DFT results

When Ti₆AlSiC₄ [No. 187] (+3% biaxial strain in the (0001) plane) is calculated with r2SCAN meta-GGA (remark: doubtful: the average over energy may be far from the value at the Fermi level itself, and can even change the other way), the density of states within about 0.4 eV of the Fermi level is 0.307 states/eV per atom.
When TaW₂Mo₂C₅ [No. 156] (P3m1 order with 7% unlike pairs) is calculated with r2SCAN meta-GGA, the density of states within about 0.4 eV of the Fermi level is 0.283 states/eV per atom.
When Pb₃ZrNb₂O₉ [No. 65] is calculated with DFT (PBEsol), the density of states within about 0.4 eV of the Fermi level is 0.318 states/eV per atom.
We ran DFT (PBE) on Ir₃CuAl₁₂ [No. 25] and found that its density of states within about 0.4 eV of the Fermi level is 0.263 states/eV per atom.
We ran r2SCAN meta-GGA on Cu₁₅Al₄ [No. 123] (-3% biaxial strain in the (001) plane, other dimensions held) and found that its density of states within about 0.4 eV of the Fermi level is 0.287 states/eV per atom, its energy relative to the unstrained cell is 23.93 meV/atom and its mean in-plane stress, positive in tension is -11.22 GPa.
When W₂MoReTe₈ [No. 6] is calculated with DFT (PBE), the density of states within about 0.4 eV of the Fermi level is 0.356 states/eV per atom.
When ordered PtIn₁.₅Al₀.₅ [No. 65] is calculated with r2SCAN meta-GGA, the density of states within about 0.4 eV of the Fermi level is 0.375 states/eV per atom.
When HfZr₂VN₄ [No. 25] (spins ferromagnetic) is calculated with DFT (PBE), the density of states within about 0.4 eV of the Fermi level is 0.434 states/eV per atom, the spin polarisation near the Fermi level is 20.48 % and the largest spin moment on one atom is 1.432 μB.
When NbWMo₂Si₈ [No. 119] is calculated with DFT (PBEsol), the density of states within about 0.4 eV of the Fermi level is 0.245 states/eV per atom.
We ran GFN1-xTB (tight binding) on TiMo₃S₄Se₄ [No. 25] (+3% biaxial strain in the (010) plane) (remark: doubtful: it relaxed to a cell whose proportions differ from the given one's by over 8%) and found that its density of states within about 0.4 eV of the Fermi level is 0.419 states/eV per atom, its energy relative to the unstrained cell is 6.062 meV/atom and its mean in-plane stress, positive in tension is 4.167 GPa.
We ran DFT (PBEsol) on SnSi2 [P3m1] (-1.2% biaxial strain in the (0001) plane) and found that its density of states within about 0.4 eV of the Fermi level is 0.177 states/eV per atom.
When HfTaAlC [No. 164] (P-3m1 order with 17% unlike pairs) is calculated with r2SCAN meta-GGA, the density of states within about 0.4 eV of the Fermi level is 0.295 states/eV per atom.
When ordered Zr₀.₅Ti₀.₅As [No. 187] (P-6m2 order with 9% unlike pairs) is calculated with LAK, the density of states within about 0.4 eV of the Fermi level is 0.403 states/eV per atom.
We ran DFT-LDA on Ge5C [P2/m] and found that its density of states within about 0.4 eV of the Fermi level is 0.122 states/eV per atom.
When CrGa4 [Im-3m] is calculated with DFT-LDA, the density of states within about 0.4 eV of the Fermi level is 0.139 states/eV per atom.
When TiPt₃S₆Se₂ [No. 156] (+2.4% biaxial strain in the (0001) plane, other dimensions held) is calculated with GFN1-xTB (tight binding), the density of states within about 0.4 eV of the Fermi level is 0.583 states/eV per atom, the energy relative to the unstrained cell is 8.916 meV/atom and the mean in-plane stress, positive in tension is 3.484 GPa.
When Co₃NiSi₈ [No. 12] is calculated with WC, the density of states within about 0.4 eV of the Fermi level is 0.281 states/eV per atom.
When V3Se4 [C2/m] (spins ferromagnetic) is calculated with LAK, the density of states within about 0.4 eV of the Fermi level is 0.388 states/eV per atom, the spin polarisation near the Fermi level is 34.14 % and the largest spin moment on one atom is 1.995 μB.
We ran r2SCAN meta-GGA on IrCu₃Al₈ [No. 21] (+1.5% biaxial strain in the (010) plane) and found that its density of states within about 0.4 eV of the Fermi level is 0.357 states/eV per atom and its mean in-plane stress, positive in tension is 3.206 GPa.
When Mn₃InC [No. 221] (spins ferromagnetic) is calculated with DFT (PBEsol), the density of states within about 0.4 eV of the Fermi level is 0.941 states/eV per atom, the spin polarisation near the Fermi level is -29.95 % and the largest spin moment on one atom is 1.474 μB.
We ran LDA (VWN) on TaNb3S8 [P2/m] and found that its density of states within about 0.4 eV of the Fermi level is 0.483 states/eV per atom.
We ran PBE+D3(BJ) on W₂MoReS₈ [No. 25] and found that its density of states within about 0.4 eV of the Fermi level is 0.231 states/eV per atom, its shear modulus (Hill average) is 43.82 GPa and its Young's modulus (Hill average) is 105.2 GPa.
When ordered NbW₀.₅Mo₀.₅Se₄ [No. 25] (-2.25% uniaxial strain along [001], other dimensions held) is calculated with GFN1-xTB (tight binding), the density of states within about 0.4 eV of the Fermi level is 0.572 states/eV per atom, the energy relative to the unstrained cell is 3.791 meV/atom and the uniaxial stress, positive in tension is -2.758 GPa.
When TaNbW2S8 [Pmm2] (+4.5% biaxial strain in the (010) plane) is calculated with r2SCAN+rVV10 (remark: doubtful), the density of states within about 0.4 eV of the Fermi level is 0.369 states/eV per atom.
When Au₃Cu₅Sn₈ [No. 6] is calculated with WC, the density of states within about 0.4 eV of the Fermi level is 0.322 states/eV per atom.
We ran DFT (PBEsol) on RuNi₅Cu₂Al₈ [No. 65] and found that its density of states within about 0.4 eV of the Fermi level is 0.376 states/eV per atom.
When Re₂RuPtSi₂ [No. 31] (+1.6% biaxial strain in the (010) plane) is calculated with vdW-DF-C09, the density of states within about 0.4 eV of the Fermi level is 0.600 states/eV per atom.
We ran DFT (PBE) on Mg₃FeB₈ [No. 65] and found that its density of states within about 0.4 eV of the Fermi level is 0.311 states/eV per atom, its spin polarisation near the Fermi level is -4.09 % and its largest spin moment on one atom is 1.516 μB.
We ran r2SCAN meta-GGA on HfTiV2O8 [Cmm2] (+2% biaxial strain in the (010) plane) and found that its density of states within about 0.4 eV of the Fermi level is 0.319 states/eV per atom, its spin polarisation near the Fermi level is 99.96 %, its largest spin moment on one atom is 1.201 μB, its energy relative to the unstrained cell is 25.26 meV/atom and its mean in-plane stress, positive in tension is 11.46 GPa.
We ran r2SCAN meta-GGA on BaLaCuBO₅ [No. 100] and found that its density of states within about 0.4 eV of the Fermi level is 0.098 states/eV per atom.
When NiCu₈Sb₃ [No. 119] is calculated with DFT (PBEsol) (remark: doubtful), the density of states within about 0.4 eV of the Fermi level is 0.362 states/eV per atom.
When ordered W₀.₂₅Mo₀.₇₅Se₀.₇₅Te₁.₂₅ [No. 6] (+1.5% biaxial strain in the (001) plane) is calculated with r2SCAN meta-GGA, the density of states within about 0.4 eV of the Fermi level is 0.279 states/eV per atom.